Computed values

orthorhombic AuCuSb2 (Amm2, orthorhombic) by PBEsol -> near-Fermi-level density of states (DOS, window half-width ≈ 0.2 eV) 0.331 states/eV per atom, Fermi velocity averaged over the Fermi surface 7.812 10⁵ m/s, free-carrier plasma energy averaged over all directions 5.560 eV, orientationally averaged ρλ figure of merit 16.14 10⁻¹⁶ Ω m²
rhombohedral NaDyS2 (R-3m, rhombohedral), (11-20) plane strained biaxially by +1% by PBEsol -> total magnetic moment per atom 1.25 μ_B/atom
hexagonal SrMgAl4 (P6/mmm, hexagonal), -1% [11-20] uniaxial strain by HISS -> near-Fermi-level density of states (DOS, window half-width ≈ 0.2 eV) 0.378 states/eV per atom
BaMgTe2 (R-3m) by rMS-RPBEl -> electron effective mass 0.41 m₀